First-principles data

| crystal | system | theory | valence band maximum below the vacuum level [eV] |
|---|---|---|---|
| (110) B2 CsH surface | 21.8 Å film | GGA-PBE | 2.88 |
| (110) zincblende AlP surface | 17.5 Å film | GGA-PBE | 5.70 |